Calculated properties

compound & space group & case & method & remark & result \\
\hline
gas-phase reaction of Ru(CO)$_3$ with H$_2$S giving the oxidative-addition product RuH(SH)(CO)$_3$ & - & - & ωB97X-D3(BJ) & - & ΔS$_r$(T = 298 K, P = 1 bar) -156.3 J/(mol K); zero-point energy correction to the reaction enthalpy 10.8 kJ/mol \\
H at the Σ5 (210)[001] symmetric tilt grain boundary in fcc Al & - & interstitial, 5.61 solute atoms per nm² & LAK + Landauer transport & the same calculation in r2SCAN missed its lab check on pure metals' clean boundaries; the solute changed the boundary's structure; may not be converged & segregation-induced change in GB specific resistance 0.153 fΩ m²; RA product 0.603 fΩ m²; mean electron reflectance 45.5 %; Landauer G/A 0.7550 ×10¹⁵ S/m² \\
surface reaction SiI$_2$CH$_3$(a) → SiICH$_3$(a) + I(a) on the Si termination of HfSi(210) (unit cell axes b < c < a) & - & - & harmonic transition-state theory on RPBE//rev-vdW-DF2 & - & log10 of the forward rate constant in s⁻¹ at 200 °C 12.2; log10 of the forward rate constant in s⁻¹ at 300 °C 12.3; log10 of the forward rate constant in s⁻¹ at 400 °C 12.4; lg(k$_{rev}$/s⁻¹) at 300 °C, site-normalised, unit coverages 10.0 \\
α-quartz SiO$_2$ & P3$_2$21 & pair made of O-site S and Si-site Zr, net spin 1 μB at charge -1 and 0 μB at charge -2 & DD-r2SCAN & it has rearranged away from the named sites; a lower electronic state was found; one vibration describes it poorly; such barriers missed their lab check, and real ones can be far lower & classical activation energy for electron capture at charge -1, from the CC diagram 0.54 eV; non-radiative electron-capture barrier by Marcus theory, starting from charge state -1 0.13 eV \\
O vacancy near the amorphous HfO$_2$/amorphous SiO$_2$ interface (model 2) & - & 1.0 Å into the amorphous HfO2 from interface 1, total charge +2, reaction: H in the O vacancy + H on a nearby anion → the vacancy + H2 & HISS + transition-state theory with a kT/h prefactor & one path at one site in one model; the reactants have a lower arrangement; not checked against measurements & lg(k$_f$/s⁻¹), ZPE-corrected, at 125 °C 2.8; lg(k$_f$/s⁻¹), ZPE-corrected, at 400 °C 7.2 \\
amorphous phase of In-Ga-Zn-O with 3:2:1 cation stoichiometry & - & O atom (bonded to 3 In; 3.47 Å from the defect) at interstitial H (charge -1; as a hydroxyl; nearest metals Ga at 2.3 Å, Ga at 2.5 Å, In at 2.6 Å, In at 3.1 Å and In at 3.2 Å) & r2SCAN & not checked against measurements; a learned potential made the glass; metals trap two of the electrons, and in HSE06 such forms are almost never as stable as charge +1; includes a lasting rearrangement of the glass; without the cell's charged background, about 0.2 eV higher per unit of positive charge; with the core hole its sign may differ & initial-state oxygen 1s core-electron binding energy minus its mean value in the film without defects -0.27 eV; initial-state O 1s core-level binding energy shift relative to the same atom in the defect-free structure -0.32 eV \\
adsorbate-free MgO(100) & - & ordered monolayer of the amine C4H11N (R-NH2 → RNH2*, R = butyl) & optB88-vdW on rev-vdW-DF2 geometries & this kind of calculation missed its lab check & surface density that minimises the energy per adsorbed molecule (3.25, 3.79 and 4.55 compared) 3.25 molecules/nm² \\
amorphous phase of In-Ga-Zn-O with 2:1:1 cation stoichiometry & - & O atom (bonded to 3 In and 1 Zn; to 3 In and 1 Ga without the defect; 2.68 Å from the defect) at an O vacancy holding two H (charge 0; as two H on metals; the missing O was bonded to 1 In, 2 Ga and 1 Zn; nearest metals Ga at 1.7 Å, Zn at 1.8 Å, In at 2.2 Å, Ga at 3.1 Å and In at 3.7 Å) & r2SCAN & such values missed their lab check; a learned potential made the glass & ¹⁷O C_Q 2.32 MHz; asymmetry η$_Q$ of the quadrupole coupling tensor 0.59 \\
substitutional Zr replacing one Si atom in the outermost plane of the Si-terminated MnP-type RhSi(011) surface & - & axes b < a < c & RPBE on rescaled rev-vdW-DF2 geometries & the same calculation in rev-vdW-DF2 missed its lab check on pure metals; reference state: a whole plane shifted sideways, so it may depend on the slab's size & energy of the impurity at this site relative to the same kind of site 4.2 Å deep (negative means more stable here) -0.92 eV \\
single Sb adatom at a close-packed step of Ag(100) & - & - & PBEsol & - & E(step foot) − E(terrace) -0.207 eV \\
HCOOH on Ir(111) in the presence of preadsorbed acac (1.9 ligands/nm²) & - & 1.61 nm² cell, acac: acetylacetonate & rev-vdW-DF2 & this method missed its lab check on clean surfaces; the clean surface's cell may differ in width & ΔE$_{ads}$ relative to the clean surface (positive = weaker adsorption) -0.01 eV \\
an extra Mn atom in amorphous HfO2 & - & charge +3, mean over cells' lowest sites & r2SCAN & a learned potential made the glass & atoms-in-molecules (AIM) charge on Mn 1.76 e; net spin moment 4 μB \\
near-interface Si dangling bond (two C and one O back-bonds) at SiO$_2$/3C-SiC(001) & - & 0.8 Å into the 3C-SiC from interface 1, total charge +1, reaction: Si-H + H in a bond of the channel → bare Si + H2 & HSE06 & one path at one site in one model; the bonds that change differ from those named; an end point may not be fully relaxed; this method missed its lab check & reaction energy ΔE$_r$ (E$_{FS}$ − E$_{IS}$) 0.20 eV \\
zinc-blende AlAs & - & pair made of Al-site Ti and an Al vacancy defect, in the lowest form on its migration path & r2SCAN & not checked against measurements & lowest eigenvalue of the elastic dipole tensor in charge state -2, with the Fermi level at the VBM (positive for lattice expansion) -4.3 eV; P$_2$ (principal elastic dipole components ordered P$_1$ ≤ P$_2$ ≤ P$_3$, positive = expansive), q = -2, E$_F$ = E$_{VBM}$ -2.7 eV; largest principal value of the elastic dipole tensor in charge state -2 with the Fermi level at the VBM (positive for lattice expansion) -1.5 eV \\
amorphous phase of In-Ga-Zn-O with 3:1:1 cation stoichiometry & - & Zn atom (bonded to 4 O; 2.51 Å from the defect) at interstitial H (charge -1; as a hydroxyl; nearest metals Zn at 2.3 Å, In at 2.5 Å, Zn at 2.5 Å, In at 2.7 Å and In at 3.0 Å) & HSE06 on r2SCAN geometries & such values missed their lab check; a learned potential made the glass; metals trap two of the electrons, and in HSE06 such forms are almost never as stable as charge +1 & ⁶⁷Zn quadrupole coupling C_Q (eQV_zz/h) -31.3 MHz \\
ZrN & Fm-3m & He trapped at a vacancy of N & r2SCAN+rVV10 on rescaled r2SCAN geometries & not checked against measurements & base-10 logarithm of the number of vacancies per host atom needed to bind half of the helium atoms at 100 °C -12.5; base-10 logarithm of the number of vacancies per host atom needed to bind half of the helium atoms at 400 °C -7.5; base-10 logarithm of the number of vacancies per host atom needed to bind half of the helium atoms at 800 °C -5.1 \\
O_i near the HfO$_2$/GaN(0001) interface & - & 4.4 Å into the amorphous HfO2 from interface 2, the N face, (000-1), of GaN against HfO2, bonded to 3 Hf + 1 O at charge 0, bonded to 4 Hf at charge -2 & r2SCAN & one site in one model; a metastable level in HSE06; includes a wider rearrangement of the stack; not converged with the cell's size; the same calculation in HSE06 missed its lab check & thermodynamic charge-state transition energy (0/-1) from the valence band top of GaN 0.82 eV \\
two-step thermal ALD cycle (ZrI$_4$ / Al(CH$_3$)$_3$) depositing ZrAl$_3$ on Al-terminated D0₂₃-ZrAl$_3$(110) & - & doses: 10 Pa for 2 s then 100 Pa for 10 s, with 5 s purges & a mean-field microkinetic model on RPBE//rev-vdW-DF2 (worse than guessing on published processes) & this model missed its lab check; saturation is unsure, as dense layers rebuild the surface; no growth of ZrAl3, with solid ZrC favoured; that may be false, as this functional puts deposition too far uphill & net Al gain per ALD cycle at a substrate temperature of 200 °C 0.049 atoms/nm²; net Zr gain per ALD cycle at a substrate temperature of 200 °C 0.00 atoms/nm² \\
Sb at the coincidence interface of Mo(110) with bcc Ta(110) & - & one solute atom per 0.63 nm², matched at 9:8 surface cells, rotated by 19.5°, Ta strained by 1.1% and 1.1% & PBEsol & the same calculation in r2SCAN missed its lab check; an idealized interface, with no sites tried inside the Ta; an atom of the conductor has entered the other material & Rice-Wang ΔW$_{sep}$ per solute, solute retained on the cleaved Mo surface (< 0 embrittling) -3.49 eV \\
monoclinic Ga$_2$O$_3$ & - & pair made of O-site N and Ga-site Zr, charge 0, on the O site with 4 Ga at 1.87 to 2.07 Å and the Ga site with 6 O at 1.94 to 2.07 Å, atom: Zr with 5 O at 2.02 to 2.23 Å and 1 N at 2.11 Å, part of the defect & HSE06 ΔSCF on r2SCAN geometries & such values missed their lab check, which had only other elements & Zr 3d core-level shift with respect to Zr_Ga in the +1 charge state -0.93 eV \\
fluorinated wurtzite ZnO(10$\bar{1}$0) with 11.9 F/nm² & - & ligand transfer F* + B(OCH3)3 → OCH3* + BF(OCH3)2, which hands OCH3 to a top Zn atom (originally bonded to 4 F and 1 O), 1.34 nm² cell & HSE06-D3(BJ)//r2SCAN+rVV10 & not checked against measurements; the surface is metastable, as it has a lower form & adsorption energy before reaction (negative if bound) -1.27 eV; E$_{rxn}$, isolated reactants to isolated products -0.21 eV; ΔE$_{rxn}$ (separated reactants → adsorbed products, before desorption) -0.41 eV; product desorption energy 0.20 eV \\
reaction CoCp(CO)2(g) + 5/2 HCHO(g) → Co(s) + 5/2 C2H2(g) + 9/2 CO(g) + 5/2 H2(g) & - & - & rev-vdW-DF2 & this method missed its lab check, putting depositions too far uphill & reaction energy (electronic) 8.05 eV; reaction free energy at 200 °C with each gas at 1 bar 3.16 eV; reaction free energy at 300 °C with each gas at 1 bar 2.29 eV; reaction free energy at 400 °C with each gas at 1 bar 1.43 eV \\
sapphire (Al$_2$O$_3$) & - & pair made of Al-site C and Al-site Ga, charge +2, C1 symmetry, local vibrational mode: the 3rd highest of 3, mostly of atoms other than the defect's C & r2SCAN & its lab check passed, but had no case like this; a nearby empty level may soften the modes too much & wave number within the harmonic approximation 1048 1/cm \\
a-In-Ga-O (cation ratio In:Ga = 1:5) & - & Ga atom (bonded to 4 O; to 5 O without the defect; 3.43 Å from the defect) at an O vacancy holding one H (charge -1; as H on metal; the missing O was bonded to 1 In and 2 Ga; nearest metals In at 1.8 Å, Ga at 2.0 Å, Ga at 2.2 Å, Ga at 3.3 Å and Ga at 3.5 Å) & r2SCAN & not checked against measurements; a learned potential made the glass; metals trap two of the electrons, and in HSE06 such forms are almost never as stable as charge +1; without the cell's charged background, about 0.2 eV higher per unit of positive charge; with the core hole its sign may differ & initial-state gallium 1s core-electron binding energy minus its mean value in the film without defects 0.11 eV; initial-state Ga 1s core-level binding energy shift relative to the same atom in the defect-free structure 0.11 eV \\